DFT results

Within DFT (r2SCAN), an O atom (neighbours Zn at 1.95 Å (which has 4 O), Zn at 1.95 Å (5 O), In at 2.04 Å (5 O); 2.46 Å from the defect) at interstitial H (charge -1; as H on metal; nearest metals In at 1.7 Å, Zn at 2.7 Å, In at 2.7 Å, Zn at 3.9 Å and Ga at 3.9 Å) in amorphous InGaZnO4 of low density (5.53 g/cm³) (remark: such values missed their lab check; a learned potential made the glass; usually not the lowest form at this charge; includes a lasting rearrangement of the glass) is found to have a quadrupole coupling C_Q of ¹⁷O of 4.68 MHz and a field-gradient asymmetry η of 0.67.